Calculated properties

Rh6AgAuZn4 in I4/mmm, tetragonal; DFT (PBEsol); formation energy -0.13 eV per atom
C5H3Cl2N in Fmm2, orthorhombic; HSE06+D3(BJ); formation energy -0.07 eV per atom
SrAg3Ga2 in P6/mmm; MS2; formation energy -0.26 eV per atom
NbAu7 in Fm-3m; PET-OMat-S (machine-learned potential); formation energy 0.11 eV per atom
CH3I in P2_1/c, monoclinic; DFT-LDA (remark: doubtful: it includes the strain energy of another functional's geometry); formation energy -0.21 eV per atom
Cu3TeS3F in R3m, rhombohedral; SevenNet-l3i5 (machine-learned potential); formation energy -0.42 eV per atom
ordered PbGe0.8Sn0.2 in Imm2, orthorhombic; r2SCAN meta-GGA; formation energy 0.20 eV per atom
LaPt2Ni in P4/mmm; r2SCAN meta-GGA; formation energy -0.64 eV per atom